Compound	Symmetry	Theory	Magnetic moment [μ_B/atom]
MgHgTeSe	R3m	r2SCAN+rVV10	0.00